Crystal & Space group & Theory & Debye temperature from elastic constants [K] \\
\hline
ZnGeN2 & I-42d & HSE06 hybrid DFT & 613.0 \\
Hf$_4$Ga$_3$Si$_5$ & Cm & DFT (PBEsol) & 419.3 \\
ScGaAl$_2$N$_4$ & P3m1 & DFT (PBEsol) & 652.2 \\
K$_2$GaScO$_4$ & P2/m & DFT (PBEsol) & 543.6 \\
Ag$_2$Ga$_2$SeTe$_3$ & C2 & PET-OMAD-S (machine-learned potential) & 181.7 \\
K$_4$InI$_5$ & I4/m & DFT (PBEsol) & 124.6 \\
GaBP2 & Pmc21 & DFT (PBEsol) & 622.3 \\
In$_3$PAs$_2$ & Imm2 & GFN1-xTB (tight binding) & 196.6 \\
NbW$_4$Mo & C2/m & DFT (PBEsol) & 380.5 \\
IrCuGaAl & Cmme & DFT (PBEsol) & 399.8 \\
W$_3$VC$_4$ & Amm2 & DFT (PBEsol) & 644.6 \\
alpha-MgSO$_4$ & - & DFT (PBEsol) & 614.1 \\
Ba$_2$MgS$_2$Cl$_2$ & I4/mmm & DFT (PBEsol) & 247.8 \\
K$_2$NaLiSSe & Pmm2 & vdW-DF-C09 & 278.5 \\
WRu$_3$AlGa & I4/mmm & PET-MAD-S 1.6 (machine-learned potential) & 399.1 \\
MgSc$_2$C & R-3m & DFT (PBEsol) & 468.6 \\
In$_4$Ga$_2$P$_3$As$_3$ & Pmm2 & PET-MAD-S 1.6 (machine-learned potential) & 289.5 \\
Hf$_2$NbSn & P4/mmm & HSE06 hybrid DFT & 276.2 \\
Sr$_4$GeS$_5$ & I4 & DFT (PBEsol) & 311.2 \\
In$_6$NP$_5$ & Pmm2 & DFT (PBEsol) & 296.8 \\
Ti2WCu & P4/mmm & r2SCAN meta-GGA & 330.3 \\
GaB$_2$P$_3$ & Imm2 & MACE-MPA-0 (machine-learned potential) & 534.1 \\
NaAgCdSiO$_4$ & I-4 & DFT (PBEsol) & 279.9 \\
Zr$_2$TiRh & P4/mmm & DFT (PBEsol) & 311.4 \\